Task: estimate the LAK on r2SCAN geometries result for an In atom (neighbours O at 2.09, 2.16, 2.21, 2.24 and 2.25 Å; H at 1.97 Å; nearest metal In at 3.19 Å; 1.97 Å from the defect) at an O vacancy holding one H (charge 0; as H on metal; the missing O was bonded to 2 In and 1 Ga; nearest metals In at 2.0 Å, Zn at 2.2 Å, Zn at 2.6 Å, Zn at 2.7 Å and Ga at 2.9 Å) in amorphous InGaZnO4 cooled from the melt at 270 K/ps (remark: not checked against measurements; a learned potential made the glass; it may ionize in a larger cell; the isotropic part lacks core polarization).
Answer: ¹¹⁵In isotropic hyperfine coupling constant 42.4 MHz, smallest-magnitude eigenvalue of the In-115 hyperfine matrix 36.8 MHz, intermediate-magnitude principal value of the ¹¹⁵In hyperfine tensor 37.8 MHz and A_max(¹¹⁵In) (hyperfine principal value of largest magnitude) 52.5 MHz